Relaxed structures from a DFT study of the reaction SiH2Cl2 → SiH2Cl* + Cl* (dissociative adsorption) on bare Ta(110)

They can include metastable forms and reference structures, such as a clean host or a free molecule. Learned potentials proposed many of the starting structures, and made any amorphous part.

A slab (Cl2H2SiTa64), relaxed in r2SCAN+rVV10 with the first 32 atoms held:
69
Lattice="11.4097 0 0 -3.8032 10.7572 0 0 0 25" pbc="T T F"
Ta 0.951 1.345 6
Ta 3.803 1.345 6
Ta 6.656 1.345 6
Ta 9.508 1.345 6
Ta 0 4.034 6
Ta 2.852 4.034 6
Ta 5.705 4.034 6
Ta 8.557 4.034 6
Ta -0.951 6.723 6
Ta 1.902 6.723 6
Ta 4.754 6.723 6
Ta 7.606 6.723 6
Ta -1.902 9.412 6
Ta 0.951 9.412 6
Ta 3.803 9.412 6
Ta 6.656 9.412 6
Ta 0 0 8.329
Ta 2.852 0 8.329
Ta 5.705 0 8.329
Ta 8.557 0 8.329
Ta -0.951 2.689 8.329
Ta 1.902 2.689 8.329
Ta 4.754 2.689 8.329
Ta 7.606 2.689 8.329
Ta -1.902 5.379 8.329
Ta 0.951 5.379 8.329
Ta 3.803 5.379 8.329
Ta 6.656 5.379 8.329
Ta -2.852 8.068 8.329
Ta 0 8.068 8.329
Ta 2.852 8.068 8.329
Ta 5.705 8.068 8.329
Ta 0.952 1.346 10.648
Ta 3.805 1.34 10.62
Ta 9.502 1.348 10.622
Ta 0.004 4.041 10.638
Ta 2.855 4.028 10.632
Ta 5.722 4.032 10.643
Ta 8.555 4.018 10.631
Ta -1.9 9.406 10.648
Ta 0.946 9.427 10.633
Ta 3.794 9.41 10.648
Ta 6.665 9.426 10.6
Ta 6.654 1.342 10.656
Ta -0.956 6.72 10.688
Ta 1.894 6.731 10.674
Ta 4.758 6.716 10.669
Ta 7.614 6.707 10.666
Ta 8.531 0.027 12.871
Ta 2.811 0.051 12.859
Ta 4.808 2.637 12.871
Ta -0.927 2.683 12.853
Ta 1.904 2.709 12.9
Ta 7.663 2.661 12.893
Ta 0.933 5.346 12.932
Ta 3.743 5.258 12.918
Ta 9.452 5.296 12.947
Ta -2.831 8.061 12.889
Ta 5.836 8.202 12.863
Ta 1.86 10.738 12.932
Ta 7.572 10.743 12.891
Ta 6.6 5.374 12.989
Ta 2.892 8.067 12.961
Ta 0.013 8.18 12.957
H 5.161 4.28 13.947
H 1.508 9.037 14.024
Si 4.665 6.888 14.624
Cl -0.627 6.502 14.76
Cl 4.737 6.737 16.681

A slab (Cl2H2SiTa64), relaxed in r2SCAN+rVV10 with the first 32 atoms held:
69
Lattice="11.4097 0 0 -3.8032 10.7572 0 0 0 25" pbc="T T F"
Ta 0.951 1.345 6
Ta 3.803 1.345 6
Ta 6.656 1.345 6
Ta 9.508 1.345 6
Ta 0 4.034 6
Ta 2.852 4.034 6
Ta 5.705 4.034 6
Ta 8.557 4.034 6
Ta -0.951 6.723 6
Ta 1.902 6.723 6
Ta 4.754 6.723 6
Ta 7.606 6.723 6
Ta -1.902 9.412 6
Ta 0.951 9.412 6
Ta 3.803 9.412 6
Ta 6.656 9.412 6
Ta 0 0 8.329
Ta 2.852 0 8.329
Ta 5.705 0 8.329
Ta 8.557 0 8.329
Ta -0.951 2.689 8.329
Ta 1.902 2.689 8.329
Ta 4.754 2.689 8.329
Ta 7.606 2.689 8.329
Ta -1.902 5.379 8.329
Ta 0.951 5.379 8.329
Ta 3.803 5.379 8.329
Ta 6.656 5.379 8.329
Ta -2.852 8.068 8.329
Ta 0 8.068 8.329
Ta 2.852 8.068 8.329
Ta 5.705 8.068 8.329
Ta 0.944 1.35 10.648
Ta 6.661 1.349 10.626
Ta 9.516 1.347 10.613
Ta 0.001 4.026 10.613
Ta 2.846 4.028 10.632
Ta 5.703 4.039 10.649
Ta 8.564 4.029 10.632
Ta -0.953 6.716 10.626
Ta 7.602 6.723 10.649
Ta 6.659 9.42 10.633
Ta 3.79 1.355 10.65
Ta 1.915 6.733 10.662
Ta 4.751 6.725 10.702
Ta -1.916 9.421 10.65
Ta 0.94 9.42 10.679
Ta 3.798 9.397 10.663
Ta 2.799 0.038 12.94
Ta 8.593 -0.001 12.871
Ta 11.37 0.015 12.899
Ta 5.774 0.11 12.912
Ta 1.874 2.722 12.899
Ta 4.723 2.723 12.891
Ta 7.635 2.698 12.882
Ta 10.456 2.692 12.861
Ta 0.963 5.345 12.871
Ta 3.799 5.305 12.936
Ta 6.708 5.341 12.879
Ta 9.509 5.349 12.882
Ta -0.081 7.966 12.912
Ta 5.773 8.097 12.935
Ta 8.515 8.086 12.891
Ta 2.754 8.137 13.083
H 1.297 6.988 13.961
H 3.352 9.894 13.962
Si 0.657 9.62 14.65
Cl 4.391 6.98 14.773
Cl 0.866 9.475 16.695

A slab (Cl2H2SiTa64), relaxed in r2SCAN+rVV10 with the first 32 atoms held:
69
Lattice="11.4097 0 0 -3.8032 10.7572 0 0 0 25" pbc="T T F"
Ta 0.951 1.345 6
Ta 3.803 1.345 6
Ta 6.656 1.345 6
Ta 9.508 1.345 6
Ta 0 4.034 6
Ta 2.852 4.034 6
Ta 5.705 4.034 6
Ta 8.557 4.034 6
Ta -0.951 6.723 6
Ta 1.902 6.723 6
Ta 4.754 6.723 6
Ta 7.606 6.723 6
Ta -1.902 9.412 6
Ta 0.951 9.412 6
Ta 3.803 9.412 6
Ta 6.656 9.412 6
Ta 0 0 8.329
Ta 2.852 0 8.329
Ta 5.705 0 8.329
Ta 8.557 0 8.329
Ta -0.951 2.689 8.329
Ta 1.902 2.689 8.329
Ta 4.754 2.689 8.329
Ta 7.606 2.689 8.329
Ta -1.902 5.379 8.329
Ta 0.951 5.379 8.329
Ta 3.803 5.379 8.329
Ta 6.656 5.379 8.329
Ta -2.852 8.068 8.329
Ta 0 8.068 8.329
Ta 2.852 8.068 8.329
Ta 5.705 8.068 8.329
Ta 0.951 1.349 10.638
Ta 9.508 1.347 10.642
Ta 3.801 1.361 10.644
Ta 6.657 1.372 10.613
Ta -0.007 4.032 10.637
Ta 2.846 4.034 10.628
Ta 5.707 4.043 10.64
Ta 8.551 4.032 10.632
Ta -0.945 6.719 10.642
Ta 1.904 6.698 10.629
Ta 4.761 6.719 10.645
Ta 7.607 6.718 10.625
Ta -1.893 9.412 10.703
Ta 0.949 9.401 10.694
Ta 3.804 9.418 10.665
Ta 6.657 9.411 10.66
Ta -0.012 0.05 12.863
Ta 5.652 0.182 12.942
Ta 1.858 2.713 12.883
Ta 7.577 2.674 12.888
Ta 10.438 2.694 12.883
Ta 4.696 2.762 12.901
Ta 3.83 5.348 12.878
Ta -1.891 5.362 12.868
Ta 0.977 5.383 12.886
Ta 6.694 5.378 12.881
Ta 0.006 8.013 12.942
Ta 2.883 7.955 12.943
Ta 8.537 7.998 12.948
Ta 5.72 8.055 12.903
Ta 4.776 10.742 12.918
Ta 2.839 0.096 12.974
H 2.458 8.228 14.8
Cl -1.457 9.155 14.781
Si 3.158 9.727 14.778
H 1.659 10.489 14.786
Cl 3.572 9.874 16.784

A slab (Cl2H2SiTa64), relaxed in r2SCAN+rVV10 with the first 32 atoms held:
69
Lattice="11.4097 0 0 -3.8032 10.7572 0 0 0 25" pbc="T T F"
Ta 0.951 1.345 6
Ta 3.803 1.345 6
Ta 6.656 1.345 6
Ta 9.508 1.345 6
Ta 0 4.034 6
Ta 2.852 4.034 6
Ta 5.705 4.034 6
Ta 8.557 4.034 6
Ta -0.951 6.723 6
Ta 1.902 6.723 6
Ta 4.754 6.723 6
Ta 7.606 6.723 6
Ta -1.902 9.412 6
Ta 0.951 9.412 6
Ta 3.803 9.412 6
Ta 6.656 9.412 6
Ta 0 0 8.329
Ta 2.852 0 8.329
Ta 5.705 0 8.329
Ta 8.557 0 8.329
Ta -0.951 2.689 8.329
Ta 1.902 2.689 8.329
Ta 4.754 2.689 8.329
Ta 7.606 2.689 8.329
Ta -1.902 5.379 8.329
Ta 0.951 5.379 8.329
Ta 3.803 5.379 8.329
Ta 6.656 5.379 8.329
Ta -2.852 8.068 8.329
Ta 0 8.068 8.329
Ta 2.852 8.068 8.329
Ta 5.705 8.068 8.329
Ta 0.939 1.334 10.617
Ta 6.659 1.342 10.645
Ta 9.506 1.351 10.628
Ta 5.71 4.023 10.65
Ta 8.565 4.036 10.645
Ta -0.977 6.714 10.619
Ta 4.765 6.728 10.632
Ta 7.6 6.715 10.627
Ta 3.818 9.424 10.626
Ta 6.653 9.421 10.637
Ta 3.808 1.341 10.656
Ta 0.004 4.034 10.65
Ta 2.857 4.039 10.695
Ta 1.893 6.713 10.679
Ta -1.911 9.417 10.653
Ta 0.954 9.413 10.686
Ta 2.82 0.038 12.881
Ta 5.705 0.034 12.905
Ta 11.376 0.043 12.884
Ta 1.835 2.607 12.932
Ta 4.816 2.642 12.922
Ta 7.621 2.669 12.892
Ta 10.454 2.693 12.882
Ta 6.704 5.344 12.864
Ta -1.89 5.418 12.895
Ta 0.946 5.369 12.94
Ta 3.869 5.439 12.948
Ta 2.947 8.073 12.94
Ta 5.718 8.052 12.884
Ta 8.452 8.074 12.891
Ta 4.758 10.738 12.877
Ta -0.198 8.066 12.966
Cl 3.164 3.778 14.725
Si 1.376 7.236 14.788
H 2.587 8.347 14.819
H 0.148 8.361 14.827
Cl 1.414 6.721 16.778

A slab (Cl2H2SiTa64), relaxed in r2SCAN+rVV10 with the first 32 atoms held:
69
Lattice="11.4097 0 0 -3.8032 10.7572 0 0 0 25" pbc="T T F"
Ta 0.951 1.345 6
Ta 3.803 1.345 6
Ta 6.656 1.345 6
Ta 9.508 1.345 6
Ta 0 4.034 6
Ta 2.852 4.034 6
Ta 5.705 4.034 6
Ta 8.557 4.034 6
Ta -0.951 6.723 6
Ta 1.902 6.723 6
Ta 4.754 6.723 6
Ta 7.606 6.723 6
Ta -1.902 9.412 6
Ta 0.951 9.412 6
Ta 3.803 9.412 6
Ta 6.656 9.412 6
Ta 0 0 8.329
Ta 2.852 0 8.329
Ta 5.705 0 8.329
Ta 8.557 0 8.329
Ta -0.951 2.689 8.329
Ta 1.902 2.689 8.329
Ta 4.754 2.689 8.329
Ta 7.606 2.689 8.329
Ta -1.902 5.379 8.329
Ta 0.951 5.379 8.329
Ta 3.803 5.379 8.329
Ta 6.656 5.379 8.329
Ta -2.852 8.068 8.329
Ta 0 8.068 8.329
Ta 2.852 8.068 8.329
Ta 5.705 8.068 8.329
Ta 0.954 1.344 10.64
Ta 9.512 1.348 10.614
Ta 3.797 1.354 10.65
Ta 6.653 1.35 10.645
Ta -0.016 4.024 10.637
Ta 8.558 4.024 10.624
Ta -0.955 6.724 10.639
Ta 1.906 6.723 10.646
Ta 4.777 6.742 10.636
Ta 7.615 6.727 10.634
Ta -1.904 9.417 10.643
Ta 6.651 9.409 10.643
Ta 2.847 4.028 10.672
Ta 5.709 4.034 10.668
Ta 0.948 9.415 10.659
Ta 3.799 9.415 10.686
Ta 2.823 0.039 12.894
Ta 5.669 0.042 12.917
Ta 8.614 0.078 12.935
Ta 4.773 2.638 12.926
Ta 1.916 2.673 12.9
Ta 7.626 2.681 12.862
Ta 10.455 2.687 12.883
Ta 0.847 5.388 12.932
Ta 6.748 5.38 12.908
Ta 9.481 5.379 12.871
Ta 5.754 8.023 12.895
Ta -0.02 8.079 12.885
Ta 8.54 8.076 12.881
Ta 7.597 10.745 12.881
Ta 3.983 5.36 12.959
Ta 2.79 8.016 12.995
Cl 3.477 9.696 14.746
H 1.216 4.977 14.776
H 3.637 4.992 14.805
Si 2.412 6.136 14.816
Cl 2.394 6.508 16.837
